Computed values

formula & space group & system & functional & remark & result \\
\hline
InAl & C2/m & - & PBEsol & - & average of the 12 shortest interatomic distances from the Al site 3.109 Å \\
BaSrPb4Te6 & C2/m & - & PET-OMat-S (machine-learned potential) & - & polycrystalline shear wave velocity 1.563 km/s; Debye temperature derived from elastic moduli 155.3 K \\
LaCo3B2 & P6/mmm & - & PBEsol & - & D(E) averaged from about 0.4 eV below to about 0.4 eV above E_F 0.621 states/eV per atom; highest zone-center phonon frequency of the computed cell 613.9 1/cm \\
SrMg2H6 & P-31m & - & optPBE-vdW & - & compression modulus 38 GPa \\
BaGaPO & P3m1 & - & PET-MAD-S 1.6 (machine-learned potential) & - & lowest optical phonon frequency at Γ (imaginary shown as negative) 92.83 1/cm; average κ_L at room temperature 5.184 W/m-K; lattice thermal conductivity perpendicular to the c axis at room temperature 5.480 W/m-K; lattice thermal conductivity κ_L along c at room temperature 4.592 W/m-K; isotopically pure lattice thermal conductivity κ_pure at room temperature, averaged over x, y and z 5.212 W/m-K \\
Mn6Bi3Se2S & C2/m & - & HSE06 & not the ground state & calculated VBM–CBM gap 0.00 eV \\
CdI2-type NiO2 & - & -0.75% axial strain in the [1-100] direction & r2SCAN+D3(BJ) & - & mean atomic volume 9.7 Å3/atom \\
Mn2FeAl3 & P4/mmm & - & LDA & - & magnetization M 0.68 μB/atom \\
Fe6Ga2C & P4/mmm & - & MACE-MPA-0 (machine-learned potential) & - & lowest optical phonon frequency at Γ (imaginary shown as negative) 125.4 1/cm \\
ScZrRuRh & F-43m & - & mBEEF & - & E_f -0.90 eV atom⁻¹ \\
CaCu4Cd & F-43m & - & PBEsol & - & compression modulus 98 GPa \\
InCl & Cmcm & +1.5% biaxial strain in the (001) plane, other dimensions held & DD-RSH-CAM & - & calculated lowest direct bandgap 2.301 eV \\
LaTa2Ir2 & Fmmm & - & LDA & - & D(E) averaged from about 0.4 eV below to about 0.4 eV above E_F 0.622 states/eV per atom \\
SbN9 & R-3 & at 6 GPa & rVV10 & - & mean atomic volume 12.2 Å3/atom \\
NiAs-type MgTe & P63/mmc & +1% biaxial strain in the (0001) plane & r2SCAN & - & lowest optical phonon frequency at Γ (imaginary shown as negative) 91.73 1/cm; orientationally averaged electronic relative permittivity ε_r,∞ 7.598; long-wavelength index of refraction (isotropic average) 2.756; Δn (n_e − n_o) 0.001 \\
Ti6BSb2 & P-62m & - & r2SCAN & doubtful & ρ(300 K) 70.2 uOhm cm \\